Q: What does DD-PBE0 on HSE06 geometries give for Cr_Ti in anatase TiO2 (I41/amd, tetragonal) (charge +1, spin 1/2, about Cs symmetry, nucleus: Ti with 6 O at 1.87 to 2.02 Å, 3.0 Å from the atom with the most spin, mean of 2 alike) (remark: not checked against measurements)?
A: The quadrupole coupling eQVzz/h of ⁴⁷Ti is 10.9 MHz.

Task: estimate the r²SCAN on HSE06 geometries result for Ag_Ti in tetragonal SrTiO3 (charge 0, spin 1/2, about C1 symmetry, nucleus: Ti with 6 O at 1.87 to 2.05 Å, 3.96 Å from the atom with the most spin, mean of 2 alike) (remark: not checked against measurements; this charge is never the stable one; some of the distortion may be the host's own).
Answer: quadrupole coupling eQVzz/h of ⁴⁷Ti -21.0 MHz

Q: What does DD-PBE0 on HSE06 geometries give for the Y_Hf–Ti_Hf pair in o-HfO2 (Pca21, orthorhombic) (charge 0, spin 1/2, about C1 symmetry, nucleus: Ti with 7 O at 1.88 to 2.29 Å, part of the defect, 2.15 Å from the atom with the most spin) (remark: not checked against measurements; a lower, rearranged state exists; the electron may be partly the host's own; the sign means little, as η is near 1)?
A: The quadrupole coupling eQVzz/h of ⁴⁷Ti is 32.5 MHz.